First-principles data

Q: What does r2SCAN with HSE06 band edges give for the Ni_i defect in monoclinic HfO2 (under the most favourable growth conditions for the dopant, Δμ_Ni = 0 eV relative to the elemental phase) (remark: a lower state may be missing; an unsure finite-size correction; not checked against measurements)?
A: The defect formation energy ΔHD,q (q = +4, EF = EV) is -3.37 eV.

Q: What does r2SCAN with HSE06 band edges give for the Co_Zn defect in Se1 Zn1 (optimal growth conditions for doping, Co at 0 eV and Zn at -1.05 eV on a chemical-potential scale where the pure elements are 0) (remark: not checked against measurements)?
A: The defect formation energy ΔHD,q (q = 0, EF = EV) is 0.04 eV, the defect formation energy ΔHD,q (q = -1, EF = EV) is 2.26 eV and the energy of defect formation with the Fermi level at the gap centre is 0.04 eV.

Q: What does r2SCAN+rVV10 with HSE06 band edges give for the C_Sb defect in In1 Sb1 (optimal growth conditions for doping, C at 0 eV and Sb at -0.41 eV on a chemical-potential scale where the pure elements are 0) (remark: an unsure finite-size correction; not checked against measurements)?
A: The defect formation energy ΔHD,q (q = -1, EF = EV) is 3.16 eV and the energy of defect formation with the Fermi level at the gap centre is 2.98 eV.

Task: estimate the r2SCAN with HSE06 band edges + a polaron self-interaction correction result for Si on Ti's site in tetragonal BaTiO3 (P4mm) (in the growth that favours it most, with chemical potentials relative to the elements of -7.38 eV for Si and -8.22 eV for Ti) (remark: the perfect host is probably unstable at 0 K; not checked against measurements).
Answer: defect formation energy ΔHD,q (q = +1, EF = EV) 0.75 eV

Q: What does r2SCAN with HSE06 band edges give for interstitial Fe in bixbyite In2O3 (Ia-3) (in the growth that favours it most, with chemical potentials relative to the elements of 0 eV for Fe) (remark: a lower state may be missing; not checked against measurements)?
A: The defect formation energy ΔHD,q (q = +2, EF = EV) is -2.95 eV.

Q: What does r2SCAN with HSE06 band edges give for the Ti_i defect in CuAu-ordered GaAlAs2 (No. 115) (ordered alloy, under the most favorable growth conditions for the defect, Δμ_Ti = -1.32 eV relative to the elemental phase) (remark: a lower state may be missing; an unsure finite-size correction; not checked against measurements)?
A: The defect formation energy ΔHD,q (q = +4, EF = EV) is 1.33 eV and the defect formation energy ΔHD,q (q = +3, EF = EV) is 1.38 eV.

Task: estimate the r2SCAN with HSE06 band edges result for the Pd_Si defect in 4H-SiC (site 2b, first shell 4 × C at 1.89 Å on average, in the dopant's best-case growth limit, with Pd at -0.73 eV and Si at -0.59 eV versus their elemental reference phases) (remark: an unsure finite-size correction; not checked against measurements).
Answer: defect formation energy ΔHD,q (q = -3, EF = EV) 13.49 eV and defect formation energy ΔHD,q (q = -4, EF = EV) 17.43 eV

Task: estimate the r2SCAN with HSE06 band edges result for Ti on Nb's site in ferroelectric LiNbO3 (R3c) (in the growth that favours it most, with chemical potentials relative to the elements of -7.8 eV for Ti and -7.61 eV for Nb) (remark: not checked against measurements).
Answer: defect formation energy ΔHD,q (q = +2, EF = EV) -0.88 eV, defect formation energy ΔHD,q (q = 0, EF = EV) 1.98 eV and energy of defect formation with the Fermi level at the gap centre 0.55 eV